| Compound | Symmetry | System | Method | Frequency at 50% cumulative lattice thermal conductivity [cm^-1] | Frequency at 90% cumulative lattice thermal conductivity [cm^-1] |
|---|---|---|---|---|---|
| MgInAlF$_{6}$ | P312 | at a temperature of 300 K | r2SCAN | 142 | 337 |